Calculated properties

* the aqueous cleavage of the Si-N bond of SiF3-N(CH3)SiH3 (a cluster model of SiCN) by acid hydrolysis with H3O⁺, 3 further explicit waters, etchant at 1 mol/L, associative path: LC-ωPBE-D3(BJ)/SMD//B3LYP-D4 (remark: this method missed its lab check; no saddle was found, so a constrained structure stands in for it) Gibbs energy of the first transition state relative to the separated reactants (Si-O forms, 25 °C) 60.5 kJ/mol, Gibbs energy of the fourth transition state relative to the separated reactants (Si-N breaks, 25 °C) 27.4 kJ/mol
* aqueous cleavage of the Si-Si bond of SiF-Si at a corner of a ten-atom cage cut from silicon and capped with H, as on a (111) face (a cluster model of silicon) by acid hydrolysis with H3O⁺, plus 3 explicit H2O, etchant conc. 1 M, proceeding associatively: ωB97M-V/C-PCM//B3LYP-D4 (remark: this method missed its lab check; probably too high, as the hydronium must stay beside the bond) Gibbs energy of the first transition state relative to the separated reactants (Si-O forms and H transfer, 25 °C) 129.7 kJ/mol, Gibbs energy of the first intermediate relative to the separated reactants (adduct, 25 °C) 133.7 kJ/mol, Gibbs energy of the second intermediate relative to the separated reactants (with the bond broken and a new group on the center, 25 °C) 193.2 kJ/mol, Gibbs energy of the product complex relative to the separated reactants (25 °C) -22.9 kJ/mol
* SiH$_{2}$(GeH$_{3}$)–OH + H2O (aqueous Si–O cleavage, SiGe cluster model), pure water, 3 explicit water molecules added, via the associative pathway: ωB97M-V/SMD//B3LYP-D4 (remark: this method missed its lab check; in ωB97M-V/SMD it lies below a neighboring minimum, so is no barrier from that side) Gibbs energy of the first transition state relative to the separated reactants (Si-O forms and 2 H transfers, 25 °C) 91.4 kJ/mol, Gibbs energy of the second transition state relative to the separated reactants (Si-O breaks and 2 H transfers, 25 °C) 91.1 kJ/mol
* Zn-O bond cleavage in Zn(OH)(H$_{2}$O)$_{2}$-OZn(OH)(H$_{2}$O)$_{2}$ (a cluster model for In, Ga, Zn or Sn oxides such as IGZO or ITO) by aqueous H$_{3}$PO$_{4}$, 3 added explicit waters, c(etchant) = 1 mol/L, via initial addition of the new group to the metal: PBE0-D3(BJ)/SMD//B3LYP-D4 (remark: this method missed its lab check; includes the metal's uptake of water; the metal may hold too few waters; forms with a further bridge, which can be much lower, were left out) Gibbs energy of the first transition state relative to the separated reactants (Zn-O forms, 25 °C) -55.7 kJ/mol, Gibbs energy of the second transition state relative to the separated reactants (Zn-O breaks, 25 °C) -52.6 kJ/mol, Gibbs energy of the product complex relative to the separated reactants (25 °C) -66.9 kJ/mol
* Ge-N bond-breaking reaction in wet etching of an oxidized germanium nitride surface (modeled as the cluster GeF$_{3}$-NHGe(OH)$_{3}$) by aqueous OH⁻, plus 3 explicit H2O, etchant conc. 1 M, proceeding associatively: r2SCAN-D4/SMD//B3LYP-D4 (remark: this method missed its lab check; no saddle was found, so a constrained structure stands in for it) Gibbs energy of the first transition state relative to the separated reactants (Ge-O forms, 25 °C) -8.1 kJ/mol
* Si-O bond breaking by F⁻(aq) in SiO$_{2}$ modeled as a SiF$_{3}$-OSiH$_{3}$ cluster, plus 4 explicit H2O, etchant conc. 1 M, proceeding associatively: DLPNO-CCSD(T)/CBS//B3LYP-D4 plus ωB97M-V/SMD solvation (remark: this method missed its lab check; no saddle was found, so a constrained structure stands in for it) Gibbs energy of the first transition state relative to the separated reactants (Si-F forms, 25 °C) 27.8 kJ/mol
* the aqueous cleavage of the Ge-N bond of GeF3-NHGe(OH)3 (a cluster model of the oxidised surface of a nitride of Ge) by F⁻, 3 further explicit waters, etchant at 1 mol/L, associative path: ωB97M-V/SMD//B3LYP-D4 (remark: this method missed its lab check) Gibbs energy of the first transition state relative to the separated reactants (Ge-F forms, 25 °C) 18.1 kJ/mol, Gibbs energy of the first intermediate relative to the separated reactants (adduct, 25 °C) -51.4 kJ/mol, Gibbs energy of the second transition state relative to the separated reactants (Ge-O forms, 25 °C) -37.5 kJ/mol, Gibbs energy of the second intermediate relative to the separated reactants (adduct, 25 °C) -49.2 kJ/mol, Gibbs energy of the third transition state relative to the separated reactants (3 H transfers, 25 °C) -25.3 kJ/mol, Gibbs energy of the third intermediate relative to the separated reactants (adduct, 25 °C) -97.1 kJ/mol
* aqueous cleavage of the Ge-Si bond of GeH2-Si on an edge of a ten-atom cage cut from silicon and capped with H, as on a (100) face, with Si elsewhere (a cluster model of SiGe) by water, +3 explicit H2O, pure H2O, direct, no adduct: LC-ωPBE-D3(BJ)/SMD//B3LYP-D4 (remark: this method missed its lab check; no saddle was found, so a constrained structure stands in for it) Gibbs energy of the first transition state relative to the separated reactants (Ge-O forms and Ge-Si breaks, 25 °C) 193.9 kJ/mol